First-principles data

With WC, we obtain for CaAgZn4 in No. 216 a density of states within about 0.4 eV of the Fermi level of 0.386 states/eV per atom.
With PBEsol, we obtain for a neutral Pt vacancy in IrPt3Sb8 in R-3 (24-atom cell) a density of states within about 0.4 eV of the Fermi level of 0.422 states/eV per atom.
Calculations on a neutral F interstitial in In2AlSb3 in Pmmn (24-atom cell) with LDA yield a density of states within about 0.4 eV of the Fermi level of 0.371 states/eV per atom.
With HSE06, we obtain for a neutral interstitial H atom in CuGa2Te4 in No. 121 (35-atom cell) a density of states within about 0.4 eV of the Fermi level of 0.329 states/eV per atom.
Calculations on a neutral vacant Sb site in Pt5SnSb in No. 123 (28-atom cell) with PBEsol (remark: doubtful: the average over energy may be far from the value at the Fermi level itself, and can even change the other way) yield a density of states within about 0.4 eV of the Fermi level of 0.400 states/eV per atom.
Calculations on a neutral vacant Fe site in MnFeHfSi2 in No. 119 (25-atom cell) with r2SCAN yield a density of states within about 0.4 eV of the Fermi level of 0.420 states/eV per atom, a spin polarisation near the Fermi level of -0.67 %, a net spin moment of the cell of 21.48 μB and a largest spin moment on one atom of 2.834 μB.
With PBEsol, we obtain for Mg substituting for In (6-fold site) in Ni2AgIn in P-3m1 (1 in 9) a density of states within about 0.4 eV of the Fermi level of 0.865 states/eV per atom.
With mTASK, we obtain for N-site P in Ti4AlCN2 in No. 194 (25% P) a density of states within about 0.4 eV of the Fermi level of 0.354 states/eV per atom.
Calculations on Li substituting for Ag in hcp Ag in P63/mmc (6.25% Li) with r2SCAN yield a density of states within about 0.4 eV of the Fermi level of 0.276 states/eV per atom.
With HSE06, we obtain for Hf-site Mn in MgHfPd2 in No. 225 (1 in 8) a density of states within about 0.4 eV of the Fermi level of 0.472 states/eV per atom, a spin polarisation near the Fermi level of -2.10 %, a net spin moment of the cell of 4.721 μB and a largest spin moment on one atom of 4.616 μB.
With HISS, we obtain for Te-site Bi in NbMoSe3Te in No. 164 (1 in 6) a density of states within about 0.4 eV of the Fermi level of 0.287 states/eV per atom.
Calculations on Sc6ZnSe5 in No. 12 with HSE06 yield a density of states within about 0.4 eV of the Fermi level of 0.302 states/eV per atom.
Calculations on Ti6TaAlC4 in No. 187 with SG4 yield a density of states within about 0.4 eV of the Fermi level of 0.479 states/eV per atom.
Calculations on La2RhPt3Si4 in No. 21 with PBEsol yield a density of states within about 0.4 eV of the Fermi level of 0.523 states/eV per atom.
With HSE06, we obtain for a neutral vacant La site in antiperovskite La3InO in No. 221 (40-atom cell) a density of states within about 0.4 eV of the Fermi level of 0.468 states/eV per atom.
Calculations on Ta4WTiC6 in No. 156 with HSE06 yield a density of states within about 0.4 eV of the Fermi level of 0.248 states/eV per atom.
With HSEsol, we obtain for Y3AgIn5 in No. 157 a density of states within about 0.4 eV of the Fermi level of 0.378 states/eV per atom.
With PBEsol, we obtain for Ta-site Sc (site 1 of 2) in Hf3Ta2NbC6 in No. 156 (1 in 6) a density of states within about 0.4 eV of the Fermi level of 0.254 states/eV per atom.
Calculations on As-site Co in Sc4Sb2AsTe in No. 10 (1 in 4) with PBEsol yield a density of states within about 0.4 eV of the Fermi level of 0.394 states/eV per atom.
Calculations on a neutral vacant Sc site in YScCu in No. 157 (27-atom cell) with BEEF-vdW yield a density of states within about 0.4 eV of the Fermi level of 1.008 states/eV per atom.
With HSE06, we obtain for a neutral vacant As site (site 1 of 3) in La4As3Se in No. 13 (32-atom cell) a density of states within about 0.4 eV of the Fermi level of 0.290 states/eV per atom.
With OFR2, we obtain for Pt-site Au (12-fold site) in CoPt2 in No. 189 (1 in 18) a density of states within about 0.4 eV of the Fermi level of 1.076 states/eV per atom, a spin polarisation near the Fermi level of -56.97 %, a net spin moment of the cell of 24.49 μB and a largest spin moment on one atom of 2.094 μB.
Calculations on Ni-site Zn in Ni2AuSn4 in No. 166 (1 in 8) with PBEsol yield a density of states within about 0.4 eV of the Fermi level of 0.388 states/eV per atom.
With MS1, we obtain for MoCr4Pt in No. 216 a density of states within about 0.4 eV of the Fermi level of 0.914 states/eV per atom.
Calculations on Al-site Pb in La5Pd2Al in No. 69 (1 in 4) with MS1 yield a density of states within about 0.4 eV of the Fermi level of 1.071 states/eV per atom.
Calculations on Re-site W in NaReF6 in No. 225 (1 in 4) with PBEsol yield a density of states within about 0.4 eV of the Fermi level of 0.548 states/eV per atom, a spin polarisation near the Fermi level of 86.21 %, a net spin moment of the cell of 7 μB and a largest spin moment on one atom of 1.155 μB.
Calculations on a neutral vacant Bi site in A15 Nb3Bi (32-atom cell) with r2SCAN yield a density of states within about 0.4 eV of the Fermi level of 0.865 states/eV per atom.
With r2SCAN, we obtain for a neutral interstitial H atom in NbRuPt2 in No. 123 (32-atom cell) a density of states within about 0.4 eV of the Fermi level of 0.547 states/eV per atom.
With HSE06, we obtain for Al-site Ga (7-fold site) in SrZn2Al5 in No. 71 (1 in 20) a density of states within about 0.4 eV of the Fermi level of 0.214 states/eV per atom.
Calculations on PdNiCuSn in No. 47 with r2SCAN+rVV10 yield a density of states within about 0.4 eV of the Fermi level of 0.416 states/eV per atom.
With PBEsol, we obtain for Bi substituting for Al in Al in I4/mmm (1 in 36) a density of states within about 0.4 eV of the Fermi level of 0.402 states/eV per atom.
Calculations on MgYSn2 in No. 121 with LDA yield a density of states within about 0.4 eV of the Fermi level of 0.292 states/eV per atom.